AcBO3 (space group Pnma) | r²SCAN | atomic volume 13.5 A^3/atom
TiPt2Cd (space group Pmmn) | r²SCAN | magnetic moment 0.00 Bohr magnetons per atom
CaHgSn2P2 (space group P-3m1) | r²SCAN+rVV10 | atomic volume 24.8 A^3/atom
SrNiO2 (space group P2_1/c), spin polarisation off | r²SCAN | D_calc 5.20 g/cm^3 | atomization energy per atom 5.10 eV per atom
RbNbS2(0001) slab (space group P6_3/mmc) | r²SCAN (remark: may be polar) | surface energy per unit area 1.18 J/m²
MoSn16Ge15Si31As(110) slab (space group P1) | r²SCAN (remark: may be polar) | surface energy per unit area 1.13 J/m²
RbSiF5(01-11) slab (space group P-3m1) | r²SCAN+rVV10 | surface energy per unit area 0.19 J/m²
Ru2Si2O9 (space group Cm) | r²SCAN+rVV10 | shear modulus G 33 GPa | E-modulus 85 GPa
Nb14CrB30 (space group P6/mmm) | r²SCAN | largest atom-resolved magnetic moment 2.70 Bohr magnetons | magnetization 0.09 T | absolute value of the spin polarization at E_F 11 % | ferromagnetic stabilization energy relative to the lowest competing magnetic order 12 meV per magnetic atom
BaSrMg4N4 (space group P-3m1) | r²SCAN+rVV10 | atomic volume 14.9 A^3/atom
Rh5Si4 (space group P21/m) | r²SCAN | atomic volume 13.7 A^3/atom
SeO2 (space group P42/mbc) | r²SCAN+rVV10 | computed band-gap energy 4.03 eV